Simulation summary

Q: What does LDA give for NaRuF6 (R-3) (-1% biaxial strain in the (0001) plane)?
A: The calculated energy gap is 0.90 eV.

Task: estimate the PBEsol result for Sr2CaZn (P4mm, no. 99) (remark: doubtful).
Answer: 300 K electron mean free path 9.577 nm